First-principles data

r²SCAN run on ordered W₀.₆₂₅Mo₀.₃₇₅ (R32), (101̄0) surface plane, t_film = 8.2 Å finished: density of states N(E) averaged over approximately E_F ± 0.2 eV = 0.877 states/eV per atom
SevenNet-l3i5 (machine-learned potential) run on intermetallic BaAu₃TlIn₂ (Pm) finished: K_0 = 46 GPa
GGA-PBEsol run on YAgOSe (R3̄m), (112̄0) surface plane, t_film = 9.9 Å finished: electron affinity = 4.0 eV
GW (G0W0 from PBEsol) run on CsHgBrI₂ (P2₁/m), (001) surface plane, t_film = 8.2 Å finished: theoretical band gap = 4.6 eV
HSE run on γ-MoC, substitutional Ga on the Mo site (GaMo), 1 out of 18 finished: substitution energy E_sub = 4.6 eV
HSE run on yttrium ruthenium rhodium carbide (YRuRh₂C) (P4/mmm), neutral Ru-on-Rh antisite defect (RuRh), 30-atom host supercell finished: density of states N(E) averaged over approximately E_F ± 0.4 eV = 0.394 states/eV per atom
rev-vdW-DF2 run on Sn₄Zn₄Te₃Se₅ (Cmm2) finished: heat of formation = -0.4 eV atom⁻¹
r²SCAN run on Mg₂SiO₄ (Cmc2₁), substitutional Ru on the Mg site (RuMg) (4-fold site), 1 out of 12 finished: theoretical energy gap between occupied and unoccupied states = 1.756 eV
GGA-PBEsol run on Mg3Zn2Sn (P4/mmm), neutral Zn-on-Sn antisite, 54-atom cell, from the pure elements (remark: doubtful) finished: formation energy = 0.5 eV
r2SCAN+rVV10 run on Cd₂GeSe₄ (I4̄2m) finished: harmonic average of the effective mass of holes over crystal directions = 0.754 m0
HSE run on CsHg (P-1), Al substituting for Hg (7-fold site), 1 in 16 finished: substitution energy E_sub = 1.2 eV
PET-OMat-S (machine-learned potential) run on strontium calcium ruthenium oxide (Sr₂CaRuO₆) (P2₁/c), substitutional Ir on the Ru site (IrRu), 1 out of 4 finished: substitution energy E_sub = 0.7 eV